Computed values

crystal & case & method & remark & on-site magnetic moment of C in the +1 charge state, integrated over the PAW sphere [μB] \\
\hline
cubic cerium(IV) oxide & C dopant on an O site & r²SCAN & this charge state isn't settled & 0.14 \\